DFT results

Calculations on the reaction Si-O + H2 → Si-H + H-O of one molecule with one Si-O bond in OSG (SiCOH) with two methyl groups per three Si atoms (modeled as Si₂₇C₁₈O₄₅H₅₄) (at a typical Si–O–Si linkage of 138°, breaking bond 1.64 Å, target Si bonded to 3 O and 1 C, leaving O to 2 Si) with r2SCAN+rVV10 (remark: the glass is a bond-switching model) yield a zero-point correction to the energy of the molecule beside the bond before it reacts (relative to the free gas and the empty glass) of 0.05 eV, a zero-point correction to the transition-state energy (relative to the free gas and the empty glass) of 0.12 eV and a zero-point correction to the reaction energy (from the free gas and the empty glass) of 0.23 eV.